Simulation summary

## monoclinic AlB$_{5}$N$_{5}$P in Cm, monoclinic
PET-MAD-S 1.6+D3(BJ) (machine-learned potential) results
G$_{H}$: 55.97 GPa
Hill Young's modulus E$_{H}$: 135.9 GPa
isotropic Poisson ratio (VRH): 0.214

## rhombohedral ScAl$_{5}$N$_{6}$ in R3, rhombohedral
SevenNet-l3i5 (machine-learned potential) results
G$_{H}$: 93.04 GPa
Hill Young's modulus E$_{H}$: 238.1 GPa
elastic stiffness constant C$_{11}$: 324.0 GPa
elastic stiffness constant C$_{12}$: 142.2 GPa
elastic stiffness constant C$_{13}$: 114.6 GPa
elastic stiffness constant C$_{33}$: 251.0 GPa

## trigonal Zr$_{3}$Mo$_{2}$VN$_{6}$ in P3m1, trigonal
SevenNet-l3i5 (machine-learned potential) results
G$_{H}$: 90.25 GPa
Hill Young's modulus E$_{H}$: 245.7 GPa
elastic stiffness constant C$_{11}$: 387.3 GPa
elastic stiffness constant C$_{12}$: 222.7 GPa
elastic stiffness constant C$_{13}$: 225.9 GPa
elastic stiffness constant C$_{33}$: 576.1 GPa

## cubic PbHfO3 in Pm-3m
CHGNet 0.3.0 (machine-learned potential) results
G$_{H}$: 59.95 GPa
Hill Young's modulus E$_{H}$: 160.9 GPa
elastic stiffness constant C$_{11}$: 289.9 GPa
elastic stiffness constant C$_{12}$: 109.5 GPa
elastic stiffness constant C$_{44}$: 45.35 GPa
isotropic Poisson ratio (VRH): 0.342